DFT results

- triclinic PtNi7Fe4 (P-1): r²SCAN magnetization 1.47 T, degree of spin polarisation at the Fermi energy -62 %
- monoclinic Bi2Pd3Ba (C2/m): r²SCAN D(EF) with spin-orbit interaction 0.50 per eV per atom
- Ag2BeGeS4 (I-4): r²SCAN principal component of the electric field gradient at the beryllium site 0.006 ×10²¹ V/m², quadrupole asymmetry parameter for beryllium 0.00, unsigned quadrupole coupling constant (QCC) of Be 0.0080 MHz, highest Be NQR frequency 0.004 MHz, principal component of the electric field gradient at the germanium site -0.30 ×10²¹ V/m², quadrupole asymmetry parameter for germanium 0.00
- Tm2Co12P7 (P-6): r²SCAN Tm 5d orbital occupancy per atom 2.5, Co 3d orbital occupancy per atom 7.9, EF-referenced center of mass of the occupied Co 3d partial DOS -2.27 eV, P 3p orbital occupancy per atom 3.7, EF-referenced center of mass of the occupied P 3p partial DOS -5.54 eV
- tetragonal Sn2PdNiLa (P4/nmm): r²SCAN interband part of Im ε(ω) at a photon energy of 3 eV 10, interband part of Im ε(ω) at a photon energy of 5 eV 8.5
- cubic Co6Sc12Si (Im-3): r²SCAN Sc 3d orbital occupancy per atom 1.9, EF-referenced center of mass of the occupied Sc 3d partial DOS -1.54 eV, Co 3d orbital occupancy per atom 8.0, EF-referenced center of mass of the occupied Co 3d partial DOS -1.93 eV, Si 3p orbital occupancy per atom 3.6, EF-referenced center of mass of the occupied Si 3p partial DOS -2.37 eV
- monoclinic Y2Si9B36C (Cm): r²SCAN shortest B–C bond length 1.62 Å, closest B–B contact distance 1.69 Å, shortest Si–C bond length 1.83 Å, shortest Si–B bond length 1.95 Å, closest Si–Si contact distance 2.35 Å, shortest Y–B bond length 2.77 Å
- orthorhombic NpRhKS3 (Cmcm): r²SCAN me* 1.70 m_0